According to r2SCAN+rVV10, PbSn3Te4 (Pm-3m, no. 221) has a shear modulus G of 29 GPa and a Young's modulus of 72 GPa.
According to Meep, on r2SCAN, ReN3 (Pmmn, no. 59) has an extinction ratio of the wire grid at 193 nm of 28.4 dB and a WGP transmittance at 193 nm of 28 %.
According to DFT (r2SCAN), Al2Si2O7 (C2/c) (temperature: 300) has a lattice contribution to the c-axis thermal conductivity at 300 K from Boltzmann transport theory at the r2SCAN level of 23.39 W m-1 K-1.
According to DFT (r2SCAN), Na2Li2NbO4 (P2/c, no. 13) has a ρ of 3.31 g cm⁻³, a decomposition energy (negative if stable) of 69 meV atom⁻¹, a cohesive energy of 4.79 eV atom⁻¹ and a DOS(EF) of 0.05 per eV per atom.